At the rMS-RPBEl level, a neutral Sc-on-Sb antisite in Sc10Ga3Sb3 in P-62m (32-atom cell) shows a density of states within about 0.4 eV of the Fermi level of 0.848 states/eV per atom.
According to DFT-LDA, a neutral S vacancy (site 3 of 4) in Bi5S7 in C2/m (36-atom cell, S-rich) (remark: doubtful: it includes the strain energy of another functional's geometry) has a formation energy of 1.3 eV.
According to HSE06 hybrid DFT, a (100) slab of Pb3Sn2S4Se in No. 107 (6.2 Å thin film) (remark: doubtful: the cells may differ in a second way, such as a distortion that only some of them made, so their differences needn't come from the stated change) has a calculated smallest direct gap of 1.229 eV.
According to DFT (PBEsol), a (010) slab of Ca2LaTaO6 in No. 12 (11.7 Å thin film) has a calculated band gap of 3.0 eV.